triclinic Bi16O40CS7 in No. 1, (01-1) facet | DFT-r2SCAN (remark: may be polar) | surface energy γ: 0.58 J m⁻²
triclinic PdNi7Si8 in No. 2, (11-2) facet, no spin | DFT-PBEsol | surface energy γ: 1.92 J m⁻²
monoclinic InCd2CuSe4 in No. 8, (11-1) facet | RPBE | surface energy γ: 0.17 J m⁻²
hexagonal Ta2Hf3Ge3 in No. 193, (10-12) facet | DFT-PBEsol | surface energy γ: 2.27 J m⁻²